First-principles data

## GaIn4As4N (#44)
r2SCAN+SOC results
density of states within about 0.4 eV of the Fermi energy: 0.057 states/eV per atom

## Mn-Fe-Al compound MnFe2Al (#225), using the MnFe2Ga cell parameters
r²SCAN results
mean NN distance: 2.526 Å
average of the 8 shortest interatomic distances from the Al site: 2.526 Å

## cadmium mercury zinc telluride (CdHgZn2Te4) (#156)
PET-OMAD-S+D3(BJ) (machine-learned potential) results
B0: 49 GPa

## Mg2Sc2MoWO8 (#12), under uniaxial strain of -1.5% in the [010] direction
r2SCAN+D3(BJ)-ATM results
remark: not the ground state
magnetic moment per atom: 0.00 Bohr magnetons per atom

## In-Au-Ag compound In2AuAg (#225)
HSE results
remark: doubtful: it includes the strain energy of another functional's geometry
formation energy per atom: -0.04 eV per atom

## bismuth aluminum telluride (Bi3AlTe6) (#160)
r2SCAN+D3(BJ) results
mean atomic volume: 33.0 Å³/atom

## Sr-Ag-In compound SrAgIn (#44), biaxial ε∥ = -1.5%, (001) plane
GGA-PBEsol results
calculated band gap: 0.00 eV

## potassium lithium zirconium telluride (K2Li2ZrTe4) (#21)
r²SCAN results
hole effective mass mh* harmonically averaged over directions: 0.671 m_0
maximum zone-centre vibrational frequency of the computational cell: 374.6 cm⁻¹